{"compound": "low-density a-InGaZnO4 model with ρ = 5.24 g·cm⁻³", "system": "O atom (bonded to 1 In, 1 Ga and 1 Zn; 3.42 Å from the defect) at interstitial H (charge -1; as a hydroxyl; nearest metals Ga at 2.5 Å, Ga at 2.7 Å, In at 2.7 Å, Ga at 3.3 Å and Zn at 3.3 Å)", "method": "r2SCAN", "remark": "not checked against measurements; a learned potential made the glass; metals trap two of the electrons, and in HSE06 such forms are almost never as stable as charge +1; includes a lasting rearrangement of the glass; without the cell's charged background, about 0.2 eV higher per unit of positive charge; with the core hole its sign may differ", "initial-state O 1s binding-energy shift (relative to its element's mean in the defect-free film) [eV]": 0.20, "initial-state O 1s binding-energy shift (relative to the same atom without the defect) [eV]": -0.56}